Calculated properties

## cubic GaAs, V_As-V_Ga pair, charge +1, spin 1/2, about Cs symmetry, nucleus: As with 4 Ga at 2.45 to 2.47 Å, 4.08 Å from the atom with the most spin, mean of 2 alike
PBEsol on HSE06 geometries results
remark: sensitive to the k-mesh
quadrupole coupling eQVzz/h of ⁷⁵As: 11.0 MHz
net spin on the atom (in its Voronoi cell): 0.040 electrons